According to DFT (PBEsol), MgAl2Se4 [P-42m] (P222 order) has an energy relative to the P-42m order of 0.000 meV/atom.

According to DFT (PBEsol), LiAg₂TaSe₄ [Ima2, orthorhombic] has an energy relative to the P-42m order of 212.3 meV/atom.